formula, space group, functional, free-carrier plasma energy without interband screening [eV], energy of the lowest-lying plasmon [eV], solar absorptance of an opaque sample [%], visible light transmittance of a 10 nm film [%], average interband contribution to Im(ε) in the 800–2500 nm range
ZrAgAuZn, F-43m, r2SCAN, 3.85, 12.50, 46, 28, 32